At the r2SCAN+rVV10 level, SiH2I2 adsorbed on a full inhibitor layer of butanethiol (bound by BuSH → C4H9S* + ½ H2; 6.1 per nm²) on bare Cu(111) (1.48 nm² cell) shows a shortest distance from the molecule's I to an inhibitor's H of 3.47 Å, a z(Si, precursor) − z(top heavy atom, undisturbed layer) of 3.4 Å and a total Bader charge of the adsorbed molecule of 0.02 e.